DFT results

r2SCAN meta-GGA gives Sr on the Al site (Sr_Al) in α-Al2O3 (space group R-3c, no. 167) (defect charge -1, Sr relaxes away from the ideal site) a distance r(Sr–O) to the 3 nearest O atoms adjacent to Sr or to its site before relaxation of 2.14 Å, a Sr–O stretching force constant for the 3 nearest O atoms among the neighbors of Sr and of its initial site of 14.0 eV/Å², a Sr–O distance (4th to 6th nearest O among the neighbors of Sr and of its initial site) of 2.46 Å and a longitudinal spring constant between strontium and its 4th through 6th nearest oxygen atoms among the neighbors of its relaxed and initial positions of 2.8 eV/Å².